Calculated properties

Al2O3 (amorphous), one He atom, min.-energy site, 1 cell, d(center–nearest atom) = 2.59 Å in pristine glass, min. contact d(He···O) = 2.63 Å by r²SCAN on r²SCAN+rVV10 geometries (remark: not checked against measurements; a learned potential made the glass) -> solution energy E_sol (gas-phase reference, negative = bound) 0.11 eV
hydrogenated amorphous silicon carbonitride (SiCN:H) with 21% H (modelled as Si46N32C26H28), one CO2 molecule, at one cell's lowest site, centred 2.24 Å from the nearest atom of the undisturbed glass, closest contact O to H 2.27 Å by rev-vdW-DF2 on r²SCAN+rVV10 geometries (remark: not checked against measurements; the glass is a bond-switching model; bonds of the glass change; for the intact gas, which may also react with the glass; counted from a lower form of the glass) -> solution energy E_sol (gas-phase reference, negative = bound) -0.37 eV
additional cobalt atom in the amorphous GeSe2 matrix, charge -1, Fermi level at the gap centre, ⟨lowest-energy site⟩ averaged over the simulation cells by DFT-r2SCAN (remark: not checked against measurements; a learned potential made the glass; the guest binds to a flaw of the glass in some cells; charge or spin leaves the guest in some cells) -> dissolution energy relative to bulk Co 0.03 eV, E_sol (ref. free Co atom) -4.60 eV
an extra Mo atom in amorphous Nb2O5, charge +6, Fermi level at mid-gap, mean over cells' lowest sites by DFT-r2SCAN (remark: not checked against measurements; a learned potential made the glass) -> dissolution energy relative to bulk Mo -5.14 eV, E_sol (ref. free Mo atom) -10.76 eV
ScAl3 (No. 221), Rh on the Sc site by optB86b-vdW on r²SCAN geometries (remark: not checked against measurements) -> defect formation energy of dissolved Rh, chemical potentials fixed by bulk Rh and bulk Sc 0.97 eV
TiSi (No. 62), B bound to the Ti vacancy, B next to 3 Si and 6 Ti, host Si displaced off the lattice sites, including the vacancy's formation, B taken from B2H6 with release of H2, removed Ti referred to the pure element by PBEsol on rescaled r²SCAN geometries (remark: not checked against measurements) -> solution energy without ZPE correction 3.41 eV, energy of solution corrected for zero-point vibrations using r2SCAN frequencies 3.07 eV
interstitial Y in a-SiCN:H with 39 at.% H, charge +3, Fermi level at the gap centre, ⟨lowest-energy site⟩ averaged over the simulation cells by PBEsol on r²SCAN geometries (remark: not checked against measurements; the glass is a bond-switching model; the glass settled further in some cells) -> dissolution energy relative to bulk Y 2.46 eV, E_sol (ref. free Y atom) -2.16 eV
additional molybdenum atom in the amorphous W36Si14N50 matrix, starting positions at the largest voids, after relaxation, mean over sites by RPBE on r²SCAN geometries (remark: not checked against measurements; a learned potential made the glass; the glass settled further at some sites) -> dissolution energy relative to bulk Mo 0.69 eV
hydrogenated amorphous silicon carbonitride (SiCN:H) with 39% H (modelled as Si36N22C28H54), one HF molecule, at one cell's lowest site, centred 1.89 Å from the nearest atom of the undisturbed glass, closest contact H to N 1.34 Å by rev-vdW-DF2 on r²SCAN+rVV10 geometries (remark: not checked against measurements; the glass is a bond-switching model; for the intact gas, which may also react with the glass) -> solution energy E_sol (gas-phase reference, negative = bound) -0.67 eV
Si40O40N18C10H14 model of amorphous SiOCN with 11 at.% hydrogen, one NO molecule, min.-energy site, 1 cell, d(center–nearest atom) = 2.84 Å in pristine glass, min. contact d(O···H) = 2.57 Å by PBE0-D3(BJ) on r²SCAN+rVV10 geometries (remark: not checked against measurements; the glass is a bond-switching model; the search can miss sites where the gas takes an electron or reacts) -> solution energy E_sol (gas-phase reference, negative = bound) -0.31 eV
Mo2N (No. 141), Ag on the Mo site, chemical-potential range limited by precipitation of the pure elements or by vacancies forming spontaneously, without other compounds as competing phases by PBEsol on r²SCAN geometries (remark: not checked against measurements; the host's order may not be its lowest; the perfect host can distort, which makes this less sure; may not be converged with the cell's size) -> Ag impurity formation energy in the Mo-rich limit, referenced to bulk Ag 1.34 eV, Ag impurity formation energy in the N-rich limit, referenced to bulk Ag 1.05 eV
an extra Sn atom in amorphous sp²-bonded BN, charge +1, Fermi level at mid-gap, mean over cells' lowest sites by DFT-r2SCAN (remark: not checked against measurements; the glass is a bond-switching model; the glass settled further in some cells; charge or spin leaves the guest in some cells) -> dissolution energy relative to bulk Sn 0.92 eV, E_sol (ref. free Sn atom) -2.21 eV
Si27C18O45H54 supercell representing low-k OSG (SiCOH) with 2 terminal methyls per 3 Si, one H2O molecule, min.-energy site, 1 cell, d(center–nearest atom) = 2.92 Å in pristine glass, min. contact d(H···O) = 2.07 Å by r²SCAN on r²SCAN+rVV10 geometries (remark: not checked against measurements; the glass is a bond-switching model) -> solution energy E_sol (gas-phase reference, negative = bound) -0.30 eV
amorphous ZrSiO4, one He atom, at one cell's lowest site, centred 2.53 Å from the nearest atom of the undisturbed glass, closest contact He to O 2.56 Å by PBE0-D3(BJ) on r²SCAN+rVV10 geometries (remark: not checked against measurements; a learned potential made the glass) -> solution energy E_sol (gas-phase reference, negative = bound) 0.03 eV
additional potassium atom in the amorphous Si3N4 matrix, charge +1, Fermi level at the gap centre, ⟨lowest-energy site⟩ averaged over the simulation cells by HSE06 on r²SCAN geometries (remark: not checked against measurements; a learned potential made the glass; the guest binds to a flaw of the glass in some cells; the glass settled further in some cells) -> E_sol (ref. free K atom) -1.39 eV
Mo (Im-3m), Al on Mo's site by optB86b-vdW on r²SCAN geometries (remark: not checked against measurements) -> dissolution energy of Al, referenced to bulk Al -0.59 eV
single Cu impurity in phosphosilicate glass at 1 P : 8 Si, charge -1, Fermi level at the gap centre, ⟨lowest-energy site⟩ averaged over the simulation cells by r²SCAN+rVV10 on r²SCAN geometries (remark: not checked against measurements; the glass is a bond-switching model) -> dissolution energy relative to bulk Cu 2.78 eV, E_sol (ref. free Cu atom) -1.35 eV
Ni2Si (Pnma), interstitial O, most stable site, O next to 2 Si and 4 Ni, O taken from H2O with release of H2 by RPBE on rescaled r²SCAN geometries (remark: not checked against measurements) -> solution energy without ZPE correction 2.81 eV, energy of solution corrected for zero-point vibrations using r2SCAN frequencies 2.59 eV
Ru (No. 194), H in an interstitial position, energetically preferred site, H with 6 neighboring Ru, referenced to H2 gas by RPBE on rescaled r²SCAN geometries -> solution energy without ZPE correction 0.40 eV, energy of solution corrected for zero-point vibrations using r2SCAN frequencies 0.45 eV
low-density amorphous SiO2, one HCl molecule, min.-energy site, 1 cell, d(center–nearest atom) = 3.29 Å in pristine glass, min. contact d(H···O) = 2.01 Å by rev-vdW-DF2 on r²SCAN+rVV10 geometries (remark: not checked against measurements; the glass is a bond-switching model) -> solution energy E_sol (gas-phase reference, negative = bound) -0.36 eV
phosphosilicate glass (PSG) with P:Si = 1:8 (Si32P4O74 model), one N2 molecule, min.-energy site, 1 cell, d(center–nearest atom) = 2.73 Å in pristine glass, min. contact d(N···O) = 2.74 Å by PBE0-D3(BJ) on r²SCAN+rVV10 geometries (remark: not checked against measurements; the glass is a bond-switching model) -> solution energy E_sol (gas-phase reference, negative = bound) -0.16 eV
an extra Al atom in amorphous Ta2O5, charge +3, Fermi level at mid-gap, mean over cells' lowest sites by r²SCAN+rVV10 on r²SCAN geometries (remark: not checked against measurements; a learned potential made the glass) -> dissolution energy relative to bulk Al -5.60 eV, E_sol (ref. free Al atom) -9.33 eV
Si28B24N54C8H10 model of amorphous SiBCN with 8 at.% hydrogen, one H2 molecule, min.-energy site, 1 cell, d(center–nearest atom) = 2.39 Å in pristine glass, min. contact d(H···H) = 2.31 Å by PBE0-D3(BJ) on r²SCAN+rVV10 geometries (remark: not checked against measurements; the glass is a bond-switching model; for the intact gas, which may also react with the glass) -> solution energy E_sol (gas-phase reference, negative = bound) -0.20 eV
amorphous silicon oxycarbide with 9% C and no H (modelled as Si42C10O64), one NH3 molecule, at one cell's lowest site, centred 2.19 Å from the nearest atom of the undisturbed glass, closest contact N to Si 1.98 Å by rev-vdW-DF2 on r²SCAN+rVV10 geometries (remark: not checked against measurements; the glass is a bond-switching model; for the intact gas, which may also react with the glass) -> solution energy E_sol (gas-phase reference, negative = bound) -0.81 eV
Ti2N (No. 136), F bound to the Ti vacancy, F adjacent to 5 Ti and 2 N, including the cost of creating the Ti vacancy, relative to gas-phase F2 and pure titanium by r²SCAN+rVV10 on rescaled r²SCAN geometries (remark: not checked against measurements) -> solution energy without ZPE correction -0.31 eV, energy of solution corrected for zero-point vibrations using r2SCAN frequencies -0.29 eV
a-C:H (36 at.% H, C96H54), one He atom, min.-energy site, 1 cell, d(center–nearest atom) = 2.77 Å in pristine glass, min. contact d(He···H) = 2.77 Å by r²SCAN+rVV10 (remark: not checked against measurements; the glass is a bond-switching model) -> solution energy E_sol (gas-phase reference, negative = bound) -0.04 eV, zero-point energy correction to the solution energy 0.01 eV
interstitial Co atom in porous organosilicate glass (SiCOH) with two methyls per three Si atoms, charge -1, Fermi level at the gap centre, ⟨lowest-energy site⟩ averaged over the simulation cells by HSE06 on r²SCAN geometries (remark: not checked against measurements; the glass is a bond-switching model) -> E_sol (ref. free Co atom) 1.55 eV
Pt (No. 225), O in an interstitial position, energetically preferred site, O with 4 neighboring Pt, referenced to O2 gas by RPBE on rescaled r²SCAN geometries (remark: the same calculation in r2SCAN missed its lab check on heats of solution; run without spin, though r2SCAN would give the crystal moments) -> solution energy without ZPE correction 1.79 eV, energy of solution corrected for zero-point vibrations using r2SCAN frequencies 1.84 eV
TiSi2 (No. 70), Pt on the Ti site by RPBE on r²SCAN geometries (remark: not checked against measurements) -> defect formation energy of dissolved Pt, chemical potentials fixed by bulk Pt and bulk Ti 1.18 eV
NbN (No. 187), Cu on the Nb site, chemical-potential range limited by precipitation of the pure elements or by vacancies forming spontaneously, without other compounds as competing phases by PBEsol on r²SCAN geometries (remark: not checked against measurements) -> Cu impurity formation energy in the Nb-rich limit, referenced to bulk Cu 3.99 eV, Cu impurity formation energy in the N-rich limit, referenced to bulk Cu 1.33 eV
VN (No. 187), Co on the N site by optB86b-vdW on r²SCAN geometries (remark: not checked against measurements) -> heat of solution of cobalt (references: bulk Co, N2) 7.45 eV
an extra Mo atom in amorphous SiOCN with 11% H, charge 0, mean over cells' lowest sites by r²SCAN+rVV10 on r²SCAN geometries (remark: not checked against measurements; the glass is a bond-switching model) -> dissolution energy relative to bulk Mo 3.58 eV, E_sol (ref. free Mo atom) -2.40 eV